{"compound": "Zr3Ti3CoSe2", "space_group": "P-62m", "method": "PBEsol", "atomic volume [Å3/atom]": 16.8}
{"compound": "ZrAu₅Sb", "space_group": "P4/mmm, no. 123", "method": "r2SCAN", "atomic volume [Å3/atom]": 20.5}
{"compound": "Li4Sr3SnGeN6", "space_group": "Cm", "method": "BEEF-vdW", "atomic volume [Å3/atom]": 14.1}
{"compound": "Cs₂SeF₄Cl₂", "space_group": "I4/m, no. 87", "method": "AM05", "remark": "doubtful", "atomic volume [Å3/atom]": 30.0}
{"compound": "ordered Ge₀.₇₅Si₀.₂₅", "space_group": "P3m1, no. 156", "system": "+2% biaxial strain in the (0001) plane", "method": "Tersoff (force field)", "atomic volume [Å3/atom]": 22.6}
{"compound": "MoPtNi₂", "space_group": "I4/mmm, no. 139", "method": "SevenNet-0 (machine-learned potential)", "remark": "doubtful: it relaxed to a cell whose proportions differ from the given one's by over 8%", "atomic volume [Å3/atom]": 13.0}
{"compound": "TaVIr₂O₈", "space_group": "Immm, no. 71", "system": "-0.5% biaxial strain in the (001) plane", "method": "N12", "atomic volume [Å3/atom]": 10.5}
{"compound": "Gd₃CuO₆", "space_group": "P1̄, no. 2", "method": "SevenNet-l3i5+D3(BJ) (machine-learned potential)", "atomic volume [Å3/atom]": 13.4}